Computed values

Compound  Symmetry  Method  net spin moment [μB/atom]
VGaSi2  Immm, #71  r2SCAN  0.00